First-principles data

At the HSE06 level, Rb substituting for Ba (site 1 of 2) in Ba2ZnO3 (C2/c) (1 in 8) (remark: doubtful: the run may have ended in a false, metastable or unconverged electronic or spin state) shows a calculated HOMO-LUMO gap of 0.000 eV.

According to HSE12s, a C_{P} center in Ga4Al2N5P (Cm, #8) (1 in every 6 substituted) has a calculated HOMO-LUMO gap of 0.000 eV.

According to WC, P substituting for N (site 4 of 5) in ScInAl2N4 (R-3m) (12.5% P) has a calculated HOMO-LUMO gap of 0.000 eV.

According to LDA, In3AlAs4 (R3m, #160) has a calculated HOMO-LUMO gap of 0.000 eV.

According to PBEsol, an Ag_{Cu} center in Cu2In2S3Te (C2, #5) (1 in every 8 substituted) has a calculated HOMO-LUMO gap of 0.052 eV.

At the RS-DDH level, an In_{Ti} center in β-Ba2TiO4 (1 in every 4 substituted) shows a calculated HOMO-LUMO gap of 3.075 eV, a net spin magnetic moment per cell of 1 Bohr magnetons and a maximum local spin moment of 0.558 Bohr magnetons.

At the HSE06 level, a Cl_{C} center in Ta3Al2C (P4_132, #213) (1 in every 4 substituted) shows a calculated HOMO-LUMO gap of 0.000 eV.

According to PBEsol, a Cu_{i}^{×} center in A-site-ordered spinel CuGaCr4S8 (28-atom supercell) (remark: not the ground state; doubtful: the moment doesn't fit the electron count, so bands are partly filled on this k-mesh) has a calculated HOMO-LUMO gap of 0.000 eV.

According to r²SCANh, α-PbO2 (remark: doubtful: the cell isn't fully relaxed) has a calculated HOMO-LUMO gap of 0.049 eV.

According to r2SCAN, a Ni_{Ge} center in alpha-quartz GeO2 (16.7% Ni-doped) has a calculated HOMO-LUMO gap of 0.359 eV.

At the r2SCAN level, In substituting for Hg in Cu2HgSiSe2Te2 (Fmm2) (1 in 4) shows a calculated HOMO-LUMO gap of 0.000 eV.

According to GAM, Sn substituting for Sb in In5AsSb4 (I-4) (1 in 12) has a calculated HOMO-LUMO gap of 0.000 eV.

At the CAM-B3LYP level, a Pd_{Bi} center (6-fold site) in BiO2 (P-1, #2) (1 in every 12 substituted) shows a calculated HOMO-LUMO gap of 2.073 eV, a net spin magnetic moment per cell of 1 Bohr magnetons and a maximum local spin moment of 0.271 Bohr magnetons.

According to HSE06, a neutral P vacancy in CaMgP (I4/mmm) (30-atom cell) has a calculated HOMO-LUMO gap of 0.000 eV.

At the r²SCAN+D3(BJ)-ATM level, a H_{O} center (next to 3 V) in CaV2O5 (P2_1/m, #11) (1 in every 20 substituted) shows a calculated HOMO-LUMO gap of 0.237 eV.

At the HSE06 level, Bi substituting for Sn in SnGeSeTe (Cc) (1 in 8) shows a calculated HOMO-LUMO gap of 0.000 eV.

According to LDA, a Ru_{Zn} center (site 3 of 5) in ZnS (Cm, #8) (1 in every 15 substituted) (remark: doubtful: a missing or small moment may come from starting with too little spin, or none) has a calculated HOMO-LUMO gap of 0.000 eV.

At the vdW-DF2 level, a Ga_{Sb}^{×} center (site 3 of 3) in Ga5AlP3Sb3 (Pmm2, #25) (24-atom supercell) shows a calculated HOMO-LUMO gap of 0.000 eV.

According to PBEsol, a N_{i}^{×} center in Ti4SnTe8 (R-3m, #166) (26-atom supercell) has a calculated HOMO-LUMO gap of 0.000 eV.

According to r2SCAN, a V_{S}^{×} center (next to 2 Mn and 1 Ti) in a sheet of TiMn2S6 (27-atom supercell) has a calculated HOMO-LUMO gap of 0.035 eV.

According to HISS, a Zn_{Ti}^{×} center (site 2 of 2) in MnZnTi2O6 (R3, #146) (40-atom supercell) has a calculated HOMO-LUMO gap of 2.429 eV, a net spin magnetic moment per cell of 18 Bohr magnetons and a maximum local spin moment of 4.354 Bohr magnetons.

According to HSE06, a V_{Cl}^{×} center (site 1 of 3) in TlMo2O2Cl7 (Pmmn, #59) (24-atom supercell) has a calculated HOMO-LUMO gap of 0.630 eV, a net spin magnetic moment per cell of 3 Bohr magnetons and a maximum local spin moment of 0.867 Bohr magnetons.

According to HSE06, an O_{N} center (site 1 of 2) in Mg3WN3 (Cmcm, #63) (4.17% O-doped) has a calculated HOMO-LUMO gap of 0.000 eV.

According to HSE06, a F_{i}^{×} center in In3Ga4P5As2 (Cm, #8) (42-atom supercell) has a calculated HOMO-LUMO gap of 0.000 eV.

At the r2SCAN level, Cl substituting for O (site 7 of 7) in Eu2CoS2Te2O14 (P-1) (1 in 28) shows a calculated HOMO-LUMO gap of 0.000 eV.

At the PBEsol level, an Y_{La} center in LaCuHf2N4 (Cmcm, #63) (1 in every 6 substituted) shows a calculated HOMO-LUMO gap of 0.108 eV.

According to optB88-vdW, Sn5Ge4Si3 (Pm) has a calculated HOMO-LUMO gap of 0.000 eV.

According to PBEsol, a V_{Mo}^{×} center in La2GeMoO8 (I-4, #82) (48-atom supercell) has a calculated HOMO-LUMO gap of 0.000 eV.

At the LDA level, a V_{Al}^{×} center (next to 1 As and 3 Sb) in InAl3AsSb3 (Amm2, #38) (32-atom supercell) shows a calculated HOMO-LUMO gap of 0.000 eV.

At the PBEsol level, Sc6AlN7 (R-3m, #166) shows a calculated HOMO-LUMO gap of 0.000 eV.

According to PBEsol, a S_{Cl} center in a sheet of LiO2Cl (1 in every 8 substituted) has a calculated HOMO-LUMO gap of 1.086 eV.

According to r²SCAN+rVV10, a Pb_{In} center in Ba2In2O5 (C2/m, #12) (1 in every 8 substituted) has a calculated HOMO-LUMO gap of 0.143 eV.